{"compound": "magnesium cadmium zinc selenide (Mg3CdZn2Se6)", "space_group": "P3m1, No. 156", "method": "DFT (LDA)", "electron effective mass [m_e]": 0.12}
{"compound": "copper zinc scandium selenide (CuZnScSe3)", "space_group": "Cm, No. 8", "method": "hybrid DFT (HSE06)", "electron effective mass [m_e]": 0.33}